Crystal	Space group	Functional	Largest lasting magnetic moment of any d shell in the paramagnetic regime [μB]	Largest equal-time local magnetic moment of any d shell [μB]
tetragonal Ag2CoSnS4	I-4	PBEsol+DMFT	2.776	2.831